DFT results

H1 Li5 O3 (space group P2_1/m, monoclinic) | r2SCAN | density: 1.90 g/cm³ | energy above competing phases: 25 meV/atom | cohesive energy: 3.93 eV/atom
C1 In1 Mn3 (space group Pm-3m, cubic) | r2SCAN | density: 7.10 g/cm³ | energy above competing phases: -43 meV/atom | cohesive energy: 4.05 eV/atom | states at Fermi level: 0.47 per eV per atom
TaSbO5 (space group Cc) | r2SCAN | density: 7.72 g/cm³ | energy above competing phases: -18 meV/atom | cohesive energy: 5.80 eV/atom
boron-doped silicon with a dopant concentration of 10^20.31 cm⁻³, grown at 750 °C under a hydrogen partial pressure of 10^0 bar and subsequently annealed at 500 °C | r2SCAN | log10 of the holes per cm³: 20.31 | supersaturation: 0.433 eV
MgTc3Co3P4 (space group P-6m2) | PBEsol | volume: 12.5 Å³ per atom
Au2 Pd1 Sc1 (space group I4/mmm, tetragonal) | r2SCAN | volume: 17.0 Å³ per atom
Br2 Ge1 Sc2 (space group R-3m, rhombohedral) | r2SCAN+rVV10 | formation energy: -1.53 eV per atom
Co1 O3 Rh1(0 0 1) surface (space group Pna2_1, orthorhombic), no spin | r2SCAN (remark: may be polar) | surface energy: 1.58 J/m²
half-Heusler LiAlSi | r2SCAN+rVV10 | density: 2.00 g/cm³ | energy above competing phases: -108 meV/atom | cohesive energy: 3.64 eV/atom
aluminium tantalate (space group I4_1md, tetragonal) | DD-r2SCANH with spin-orbit coupling | calculated band gap: 5.25 eV
VRuSb (space group I4mm) | r2SCAN+rVV10 | volume: 18.8 Å³ per atom
Bi1 Cd2 In1 O6 (space group R3, rhombohedral) | r2SCAN | density: 7.85 g/cm³ | energy above competing phases: -11 meV/atom | cohesive energy: 3.69 eV/atom